Simulation summary

| crystal | space group | system | functional | remark | (ρλ)_c [10⁻¹⁶ Ω m²] |
|---|---|---|---|---|---|
| MgPt2Y | P4/mmm, tetragonal | - | r2SCAN | - | 28.34 |
| Ge2Ru2ScSr | P4mm, tetragonal | - | r2SCAN | - | 30.68 |
| C2Nb3 | R3m, rhombohedral | with the lattice vectors of Zr3C2 | PBEsol | - | 16.34 |
| LaRhScSi2 | I-4m2, tetragonal | - | r2SCAN | - | 21.53 |
| Ge2LaNi2 | I4/mmm, tetragonal | - | PBEsol | - | 9.667 |
| La2Ni3Sn | P-6m2, hexagonal | with the lattice vectors of La2Ni3Ge | r2SCAN | - | 29.03 |
| LaMgPd2Zn | I-4m2, tetragonal | with the lattice vectors of SrMgPd2Zn | r2SCAN | - | 16.57 |
| MgGa2 | P6/mmm | - | r2SCAN | - | 7.206 |
| B4MoSi | P6/mmm, hexagonal | with the lattice vectors of MoAlB4 | r2SCAN | - | 7.957 |
| MoN2Ta3 | P3m1, trigonal | - | r2SCAN | - | 13.06 |
| Cu4NiPd | P4/mmm, tetragonal | - | r2SCAN | doubtful | 10.20 |
| CuTiZr4 | P4/mmm, tetragonal | - | r2SCAN | - | 18.94 |